Simulation summary

With rev-vdW-DF2//r²SCAN+rVV10, we obtain for the reaction W(CO)5* → W(CO)4* + CO* (further dissociation; following W(CO)6 → W(CO)5* + CO*; the grafted W is bonded to four Rh of the surface) on bare Rh(111) surface (surface cell area 0.99 nm²) (remark: not checked against measurements; its electronic state is in doubt; r2SCAN+rVV10's magnetism here may be an artefact; the reference surface isn't in its lowest form) a reaction energy of -0.63 eV.
Calculations on the reaction Si(nPr)Cl3 → SiC3H7Cl2* + Cl* (Si(nPr)Cl3 = trichloro(propyl)silane) on bare Cu(111) surface (0.88 nm² surface unit cell) with r²SCAN+rVV10 (remark: not checked against measurements) yield a reaction energy (from the separated reactants to the adsorbed products) of -1.48 eV.